Computed values

Q: What does a mean-field microkinetic model on rev-vdW-DF2 (worse than guessing on published processes) give for Cp2Ru + O3 thermal ALD of Ru on an Ru(0001) substrate (doses: 10 Pa for 2 s then 100 Pa for 10 s, with 5 s purges) (remark: this model missed its lab check; the model has no sink for the precursor's carbon, so any that stays limits growth; no growth of Ru, with solid RuO2 favoured; that may be false, as this functional puts deposition too far uphill)?
A: The net Ru gain per ALD cycle at a substrate temperature of 100 °C is 0.00 atoms/nm² and the net Ru gain per ALD cycle at a substrate temperature of 200 °C is 0.00 atoms/nm².